When InSnV6 in No. 200 is calculated with SevenNet-l3i5 (machine-learned potential), the isotropic shear modulus μ (Hill approximation) is 32.85 GPa, the Young's modulus (Voigt–Reuss–Hill average) is 92.10 GPa, the elastic tensor component C11 is 207.1 GPa, the elastic tensor component C12 is 130.6 GPa, the elastic tensor component C44 is 29.69 GPa and the polycrystalline Poisson's ratio ν (Hill average) is 0.402. We ran r2SCAN meta-GGA on MnP-type SV (under biaxial strain of -1.6% in the (010) plane) and found that its D(E) averaged from about 0.2 eV below to about 0.2 eV above E_F is 0.860 states/eV per atom, its ΔE vs. the undeformed cell is 7.070 meV per atom and its average in-plane stress (tensile positive) is -5.244 GPa. When AlGa2GdNi4 in No. 166 is calculated with DFT (PBEsol), the min. optical phonon freq. at Γ (imag. as negative) is 86.67 cm^-1. We ran MACE-MPA-0 (machine-learned potential) on Rh3Ni2Cu in P3m1 and found that its volume is 12.9 Å3/atom. We ran OFR2 on CO2-III (pressurized to 2 GPa) and found that its calculated energy band gap is 6.63 eV. We ran BEEF-vdW on Hf in No. 225 and found that its D(E) averaged from about 0.2 eV below to about 0.2 eV above E_F is 1.487 states/eV per atom, its average Fermi velocity is 4.438 10⁵ m/s and its energy relative to the R-3m phase is 39.06 meV per atom. When LaOSc in No. 129 is calculated with DFT (PBEsol), the bulk modulus K is 53 GPa. When Si2WZr2 in No. 127 (under biaxial strain of +2.4% in the (001) plane) is calculated with r2SCAN meta-GGA, the D(E) averaged from about 0.2 eV below to about 0.2 eV above E_F is 0.302 states/eV per atom, the ΔE vs. the undeformed cell is 20.67 meV per atom and the average in-plane stress (tensile positive) is 7.818 GPa. We ran TASK on AuIrZr2 in No. 26 and found that its D(E) averaged from about 0.2 eV below to about 0.2 eV above E_F is 0.521 states/eV per atom. We ran optB88-vdW on AuNb in No. 123 (under biaxial strain of +2% in the (001) plane) and found that its D(E) averaged from about 0.2 eV below to about 0.2 eV above E_F is 0.802 states/eV per atom, its average Fermi velocity is 5.282 10⁵ m/s, its ΔE vs. the undeformed cell is 5.381 meV per atom and its average in-plane stress (tensile positive) is 3.004 GPa. When Fe2Ni9Pb in P4/mmm is calculated with DFT (PBEsol), the E_form is 0.01 eV atom⁻¹. We ran r2SCAN meta-GGA on ordered Sc2BiSe0.5S0.5 in No. 119 and found that its ρ_calc is 6.315 g/cm³, its average nearest-neighbor distance is 2.714 angstrom, its unit-cell edge length a is 5.737 angstrom, its length of lattice vector c is 11.32 angstrom and its ⟨d_NN⟩ (Sc site, 6-fold coordination) is 2.860 angstrom. When AsCd2Cl in No. 160 is calculated with r2SCAN meta-GGA, the E_form is -0.51 eV atom⁻¹. We ran MACE-MPA-0 (machine-learned potential) on LaLuAl2O6 in P-3m1 and found that its volume is 12.5 Å3/atom. When YAlCO in R-3m (-1.6% uniaxial strain along [11-20]) is calculated with HSE06 hybrid DFT, the calculated energy band gap is 1.17 eV. When Nb3O6W in No. 146 is calculated with PET-OMAD-S (machine-learned potential), the volume is 11.1 Å3/atom. We ran MACE-MPA-0+D3(BJ) (machine-learned potential) on Na2UO3 in C2/m and found that its isotropic shear modulus μ (Hill approximation) is 45.59 GPa, its Young's modulus (Voigt–Reuss–Hill average) is 113.5 GPa, its polycrystalline Poisson's ratio ν (Hill average) is 0.245, its v_L (polycrystal) is 4.515 km/s, its transverse wave speed c_T in a polycrystalline solid is 2.623 km/s and its elastic Debye temperature θ_D is 360.7 K. We ran r2SCAN meta-GGA on Al3Hf3Mn2Rh in No. 189 and found that its volume is 16.8 Å3/atom. When Be3STe3Zn in No. 160 is calculated with HSE06 hybrid DFT, the calculated energy band gap is 2.55 eV. When CaF5Ni in No. 71 is calculated with CAM-B3LYP, the calculated energy band gap is 6.45 eV. We ran PET-MAD-S 1.6 (machine-learned potential) on BiCuSr in No. 187 and found that its bulk modulus K is 46 GPa. When GaPdSc in No. 187 is calculated with r2SCAN meta-GGA, the min. optical phonon freq. at Γ (imag. as negative) is 103.8 cm^-1. We ran HSEsol on PdAu4 in Immm and found that its calculated energy band gap is 0.00 eV. When CsH4NiRb in No. 119 (cell parameters taken from CsRbPdH4) is calculated with DFT (PBEsol) (remark: doubtful), the hole eff. mass (directional harmonic avg.) is 8.825 m0.